compound  case  theory  remark  result
gas-phase dissociative ionization e⁻ + AlCl3(py) → AlCl2(py)⁺ + Cl + 2 e⁻  py: pyridine  ωB97M-V//ωB97X-D3(BJ)  not checked against measurements  thermochemical threshold energy at 0 K 10.82 eV
CH3C(N)CO adsorbed on Cu(111)  -  r2SCAN+rVV10//rev-vdW-DF2  the same calculation in rev-vdW-DF2 missed its lab check  formation energy (against CH4(g), NH3(g), H2O(g) and H2(g)) 5.36 eV
amorphous Ga-Zn-O with Ga:Zn = 1:5  metal with a share of the trapped electrons at an O vacancy (charge 0)  r²SCAN  such values missed their lab check; a learned potential made the glass  size of the quadrupole coupling C_Q of ⁶⁷Zn (mean over 10 sites where that is Zn) 24.6 MHz; size of the quadrupole coupling C_Q of ⁶⁷Zn (lowest of 10 sites where that is Zn) 11.1 MHz; size of the quadrupole coupling C_Q of ⁶⁷Zn (highest of 10 sites where that is Zn) 40.0 MHz; scatter (1σ) of the size of the quadrupole coupling C_Q of ⁶⁷Zn (over 10 sites where that is Zn) 10.5 MHz; size of the quadrupole coupling C_Q of ⁶⁷Zn (mean over the 3 sites where it's bonded to 2 O) 38.3 MHz; size of the quadrupole coupling C_Q of ⁶⁷Zn (mean over the 7 sites where it's bonded to 3 O) 18.7 MHz
clean NiAl(110) surface  surface Al atom (bonded to 6 Ni and 4 Al, and to B of the adsorbate; level with the adsorbate-free surface's top heavy atom; one of 2 alike) beside reacted B2H6 (split into B2H5 (on Al and Ni) and H (on Ni)), coverage 1.08 per nm²  r2SCAN on r2SCAN+rVV10 geometries  other products may be lower  Bader charge of Al (ground state) 1.75 e; Bader charge of Al (with the core hole, counting its charge) 0.17 e; range of the initial-state Al 2p3/2 shifts over the like atoms (highest less lowest) 0.07 eV
unsupported 4-cation-layer ZrO2 (111) slab cleaved from the cubic Fm-3m phase  bare, held to its symmetry  LDA on r2SCAN+rVV10 geometries  not checked against measurements; keeps its phase only while its symmetry is held  surface energy (mean of both faces) 1.27 J/m²; energy relative to the bulk monoclinic (P21/c) phase 537.0 meV per cation; magnitude of the difference between its faces' vacuum levels 0.00 eV
hydroxylated monoclinic HfO2(-111) surface with 2.3 terminal and 2.3 bridging OH groups per nm²  aniline adsorbed, 1.31 nm² cell, gas at 10 Pa  transition-state theory on ωB97M-V//r2SCAN+rVV10  not checked against measurements  log10 of the equilibrium fractional coverage by the intact molecule, ignoring reactions (250 °C) 0.0
gas-phase dissociation MoCl4(NCMe)⁺ → MoCl4 + MeCN⁺  NCMe: acetonitrile  ωB97M-V//ωB97X-D3(BJ)  not checked against measurements  dissociation energy at 0 K 4.45 eV
*CH3OH → *CH3 + *OH on the Si-terminated (112) facet of tetragonal-phase WSi2  -  rev-vdW-DF2  a structure isn't fully relaxed  C-O distance in the transition state (breaking bond) 2.19 Å; magnitude of the transition state's imaginary frequency (rigid slab) 226 cm-1; net Bader charge on the adsorbate in the transition state -0.60 e; zero-point correction to the forward barrier -0.17 eV